DFT results

* BiIn₂NiPd (P3m1, No. 156): HSE03 calculated band gap 0.0 eV
* Al₂B₂P₃Sb(112̄0) (R3m, No. 160), 5.5 Å film: LDA (remark: doubtful: it includes the strain energy of another functional's geometry) surface energy 1.1 J/m²
* Ti5Pd6Al (Immm): r²SCAN density 8.221 g/cm³, mean distance to the nearest neighbour 2.651 Å, lattice constant a 4.148 Å, lattice constant b 7.218 Å, lattice constant c 12.21 Å, mean distance from Pd to its 13 nearest neighbours 2.836 Å
* Pt₂TiMgSr (I4̄m2, No. 119): r²SCAN density of states within about 0.4 eV of the Fermi level 0.826 states/eV per atom
* ScY₂Mg(110) (P4/mmm, No. 123), 5.0 Å film: HSE06 (remark: doubtful) work function 3.0 eV
* BaP₃ (P2₁/c, No. 14), Sr-on-Ba substitution, 1 in 8: PBEsol substitution energy 0.3 eV
* GdCuO2 (R-3m), (11-20) surface, 5.4 Å film: HISS calculated band gap 3.2 eV
* BaMnPtO6 (P312), (11-20) surface, 7.7 Å film: TASK (remark: doubtful) work function 5.7 eV
* LaYAl2 (P4/mmm), Ga substituting for Al, 1 in 16: PBEsol substitution energy -0.4 eV
* SnGe2SiSeS7 (P1): PET-OMat-S (machine-learned potential) bulk modulus 16 GPa
* Ti6Ni2N (C2/m), (100) surface, 10.1 Å film: PBEsol density of states within about 0.2 eV of the Fermi level 1.237 states/eV per atom
* LaSeCl(100) (Pnma, No. 62), 7.5 Å film: r²SCAN+SOC calculated smallest direct gap 2.071 eV
* calcium pyrotantalate (Fd3̄m, No. 227): HSE06 calculated widest gap near the Fermi level 3.688 eV, calculated gap between filled and empty levels 3.688 eV
* ordered Mg₀.₇₅Zn₀.₂₅Se (P4̄3m, No. 215): SOGGA elastic constant C44 23.68 GPa, Poisson's ratio (Hill average) 0.358
* CuAg₃La₂ (Pmm2, No. 25): BLYP density of states within about 0.4 eV of the Fermi level 0.762 states/eV per atom
* RuIr3 (P63/mmc), (0001) surface, 10.9 Å film: SG4 work function 5.4 eV
* Co₃Ru(112̄0) (P6̄m2, No. 187), 7.7 Å film: HISS (remark: doubtful) work function 4.2 eV
* V₁₁Ti₂ (R3̄m, No. 166), neutral Ti vacancy, 52-atom cell: r²SCAN density of states within about 0.4 eV of the Fermi level 1.271 states/eV per atom
* VZrHfS₆ (R3, No. 146), 2D sheet, 2 layers: HSE06+D3(BJ) net moment 0.1 μB per atom
* Cd₂MgSe₂Te(112̄0) (P3m1, No. 156), 4.4 Å film: HSE06 calculated smallest direct gap 3.147 eV
* Be₂BaN₂(101) (I4/mcm, No. 140), 4.7 Å film: r²SCAN surface energy 0.8 J/m²
* Ca₂BaP₂(101̄1) (P3̄m1, No. 164), 14.5 Å film: HISS ionization potential 3.8 eV
* VTi₂Si₂Ge(010) (Cmmm, No. 65), 12.8 Å film: r²SCAN+SOC (remark: doubtful: it includes the strain energy of another functional's geometry) surface energy 1.1 J/m²
* TiW2 (I4/mmm), (001) surface, 19.0 Å film: r²SCAN+SOC surface energy 4.6 J/m²